Calculated properties

We ran PBEsol on MgGeZn$_{3}$O$_{5}$ (Imm2, no. 44) and found that its electronic density of states near the Fermi level (within about 0.2 eV) is 0.069 states/eV per atom.